Computed values

Formula; Space group; System; Method; Remark; Result
cubic Sr₂TiNbO₆; #225; -; DFT-LDA; doubtful: it includes the strain energy of another functional's geometry; enthalpy of mixing ΔH_mix from the Pm3̄m end members SrNbO₃ and SrTiO₃ -23.35 meV atom⁻¹
InGaAlAs3; P3m1; (11-20) surface, 4.1 Å film; PBE+D4; -; VBM depth below vacuum 5.32 eV